DFT results

Q: What does DFT (r2SCAN) give for hexagonal BN?
A: The me* is 0.55 m0.

Q: What does PBE+D3(BJ) give for trigonal Zn3S2Se (space group P3m1) ((11-20) biaxial strain, ε = +1.2%)?
A: The me* is 0.14 m0.

Task: estimate the GFN1-xTB (tight binding) result for monoclinic Mo4Se3S5 (space group Cm) ((100) biaxial strain, ε = -2.4%) (remark: doubtful: it relaxed to a cell whose proportions differ from the given one's by over 8%).
Answer: me* 1.07 m0

Q: What does PBE+D3(BJ) give for LuAlO3 (space group P63/mmc)?
A: The me* is 0.37 m0.

Task: estimate the GFN1-xTB (tight binding) result for tetragonal SnSi4Ge5 (space group I-4) (uniaxial [001] strain of -0.8%).
Answer: me* 0.32 m0

Task: estimate the DFT-PBE result for orthorhombic Sc2InN3 (space group Immm) (uniaxial [010] strain of -3%).
Answer: me* 0.42 m0

Task: estimate the non-SCC DFTB+LJ (tight binding) result for 3R-MoS2 ((0001) biaxial strain, ε = +1%).
Answer: me* 0.85 m0
When MoS2 (P63/mmc) is measured, the electron mass is 0.85 m_e (approximate, electron-doped surface layer, density of order 1e13 cm-2, ARPES).

Q: What does DFT-PBE give for InSc3O6 (space group R3)?
A: The me* is 0.59 m0.